First-principles data

CaTl2Te4 (Cccm, #66), with the lattice vectors of CaIn2Te4 by DFT-HSE06 → calculated VBM–CBM gap 0.3 eV
ordered InP0.2Sb0.8 (Imm2, #44) by DFT-HSE06 → calculated VBM–CBM gap 0.2 eV
YCuZn5 (P4/mmm, #123) by DFT-PBEsol → calculated VBM–CBM gap 0.0 eV
silica (Ibam, #72), uniaxially strained by -2.4% along [100] by PBEsol+D3 → calculated VBM–CBM gap 5.8 eV; vs measured: unstrained SiO2 (amorphous, fused silica): band gap 9.0 eV (298 K)